Simulation summary

At the r2SCAN-D4/SMD//B3LYP-D4 level, aqueous-phase rupture of the Si–O linkage by the HF2⁻ ion in a silylated oxide or low-permittivity film modeled as the cluster Si(C2H5)(CH3)2-OSiH3 (extra explicit waters: 3, etchant: 1 M, mechanism: associative) (remark: this method missed its lab check) shows a free energy of the pre-reaction complex with respect to the isolated reactants at 25 °C of 23.9 kJ/mol, a Gibbs free energy change at 25 °C from the separated reactants to transition state 1 (Si-F bond-forming step) of 89.2 kJ/mol, a ΔG_IM relative to the sum of the isolated reactants (adduct intermediate, T = 25 °C) of 80.2 kJ/mol, a G(TS2) − G(separated reactants) for Si–O bond breaking with H transfer at 25 °C of 82.4 kJ/mol and a ΔG of the product complex vs. separated reactants (25 °C) of 22.6 kJ/mol. At the HISS level, the V_Y defect in cubic yttrium sesquioxide (Y site with O coordination number 6 and average bond distance 2.28 Å, supercell moment 2 μB for charge +1, 1 μB for charge 0) (remark: this method missed its lab check) shows a charge-state transition level (+/0) referenced to the VBM of 1.53 eV and a charge-state transition level (+/0) under the CBM of 4.89 eV.